DFT results

hybrid DFT (HSE06) run on Mg6SeS5 (C2/m), interstitial Se (remark: further charges may be stable) finished: ε(2+/0) − E_v = 0.50 eV, E_c − ε(2+/0) = 3.03 eV
hybrid DFT (HSE06) run on Ba5SrO6 (No. 12), O vacancy defect (Vac_O), Wyckoff position 8j (0.24, 0.34, 0.74) (remark: further charges may be stable) finished: ε(2+/+) − E_v = 2.41 eV, E_c − ε(2+/+) = 1.07 eV
hybrid DFT (HSE06) run on GaAlSb2 (R3m), interstitial Sb (remark: further charges may be stable) finished: ε(+/-) − E_v = 0.67 eV, E_c − ε(+/-) = 0.38 eV
hybrid DFT (HSE06) run on gallium(III) nitride, Al atom occupying a Ga lattice site complexed with a B atom occupying a Ga lattice site (Al_Ga–B_Ga) finished: ε(+/0) − E_v = 0.12 eV, E_c − ε(+/0) = 3.08 eV
PBE0 run on m-hafnium dioxide, Sn atom occupying a Hf lattice site complexed with an interstitial H atom (Sn_Hf–H_i) finished: ε(+/-) − E_v = 4.42 eV, ε(-/3-) − E_v = 5.06 eV
r2SCAN+rVV10 with HSE06 band edges run on NaP15 (No. 2), O atom occupying a P lattice site (O_P), 2i site at (0.11, 0.91, 0.35) finished: ε(+/0) − E_v = 1.30 eV, E_c − ε(+/0) = 0.74 eV, ε(0/-) − E_v = 1.34 eV, E_c − ε(0/-) = 0.70 eV
r2SCAN with HSE06 band edges run on yttrium gallium garnet (No. 230), Y self-interstitial (Y_i) finished: ε(+/0) − E_v = 5.32 eV, E_c − ε(+/0) = 0.03 eV
hybrid DFT (HSE06) run on Ag2CdSiSe2S2 (No. 5), Ni atom occupying a Cd lattice site (Ni_Cd) finished: ε(0/-) − E_v = 1.19 eV, E_c − ε(0/-) = 0.53 eV